First-principles data

orthorhombic CaYbCdSb2 in Cmc2_1 / r2SCAN+rVV10 / crystallographic density Dx 6.62 g/cc / energy above the convex hull of competing phases 29 meV atom⁻¹ / cohesive energy per atom 3.20 eV per atom
rhombohedral YB3O6 in R3 / HSE / V/N 8.1 Å3/atom
hexagonal AlTe in P6_3/mmc, carriers: electrons / a model fitted to full electron-phonon transport (PBEsol, on bands fitted to HSE06's, with spin-orbit coupling) / n-type PF_max 19 μW/(cm K²)
tetragonal Cu9Be5AuSi5S20 in I-4 / HSE / computed energy band gap 3.07 eV
BiTeI in R-3m / r2SCAN+rVV10 / V/N 38.8 Å3/atom
orthorhombic Rb5AlO4 in Pnma / r²SCAN / enthalpy of formation -1.79 eV per atom
rhombohedral La4MgAl2SiO12 in R-3 / r²SCAN / low-frequency dielectric constant 28.7
triclinic Ca3SiO4Br2 in P-1 / r2SCAN+rVV10 / crystallographic density Dx 3.48 g/cc / cohesive energy per atom 5.63 eV per atom
trigonal TlNi3ScHf3Te8 in P3m1, temperature: 300 / HSE / κL along c at room temperature (HSE06, phonon BTE) 0.10 W/(m K)
tetragonal Cu13Cd2Sn3 in I-4m2 / r²SCAN / crystallographic density Dx 9.14 g/cc / energy above the convex hull of competing phases 45 meV atom⁻¹ / cohesive energy per atom 3.43 eV per atom / N(EF) 0.32 per eV per atom
hexagonal Ba3Ta6Si4O26 in P-62m / r²SCAN / modulus of rigidity 83 GPa / Young modulus 199 GPa
Bi2InO5 in Pnma / r²SCAN / enthalpy of formation -1.30 eV per atom